Simulation summary

HSE06 hybrid DFT gives hexagonal Nb3Pt2 (P63/mmc, hexagonal) a calculated band gap of 0.00 eV.

LC-ωPBE predicts that tetragonal RbCuC2 (P42/mmc, tetragonal) has a calculated smallest direct gap of 8.085 eV.

GGA-PBEsol gives tetragonal MoRu2Ni (P4/mmm, tetragonal) an elastic constant C13 of 244.8 GPa, an elastic constant C33 of 431.7 GPa, an elastic constant C44 of 195.6 GPa, a Poisson's ratio (Hill average) of 0.279, a longitudinal speed of sound in a polycrystal of 6.732 km/s and a transverse speed of sound in a polycrystal of 3.725 km/s.

HSEsol gives tetragonal Al2CS (I-42d, tetragonal) a calculated band gap of 2.42 eV.

GGA-PBEsol gives Ag3AsSSe3 (Cm) a mean distance from the Ag site to its 4 nearest neighbours of 2.627 Å.

r2SCAN meta-GGA gives Sc3Au2Hg (P4/mmm) a density of 10.08 g/cm³, a mean distance to the nearest neighbour of 2.939 Å, a lattice constant a of 3.418 Å, a lattice constant c of 10.29 Å and a mean distance from the Au site to its 8 nearest neighbours of 2.933 Å.

HSE06+D3 predicts that monoclinic Hf2Te3SCl4 (Cm, monoclinic) has a calculated smallest direct gap of 1.629 eV.

SevenNet-0 (machine-learned potential) gives InGaAlSb3 (Cm) a lowest optical phonon at the zone centre (negative if imaginary) of 48.81 cm⁻¹.

SevenNet-l3i5 (machine-learned potential) gives Sr2RhNiSi2 (P-4m2) (remark: without LO-TO splitting) a highest zone-center phonon of 341 cm-1.

GGA-PBEsol gives tetragonal Zr4Ti4CuAg3 (I4mm, tetragonal) a formation energy of -0.07 eV/atom.

r2SCAN meta-GGA predicts that hexagonal SrAg2Ga3 (P6/mmm, hexagonal) has a density of 7.048 g/cm³, a mean distance to the nearest neighbour of 2.828 Å, a lattice constant a of 5.605 Å, a lattice constant c of 4.438 Å and a mean distance from the Ga site to its 8 nearest neighbours of 2.774 Å.

HSE06 hybrid DFT gives monoclinic Ag2PbSiSe2Te2 (C2, monoclinic) a mean distance from the Pb site to its 4 nearest neighbours of 3.125 Å.